Crystal	Case	Functional	Remark	Result
excess Ca atom in non-crystalline ZrO2	q = +2, average of the lowest-energy sites of the cells	r²SCAN	a learned potential made the glass	net atomic charge of Ca from Bader analysis 1.56 e; net spin moment 0.0 μ_B
AlN	Ca_Al–B_Al complex, charge -1, atom: Ca with 5 N at 2.20 to 2.77 Å, part of the defect	r²SCAN	-	Ca Bader charge q (ground state) 1.42 e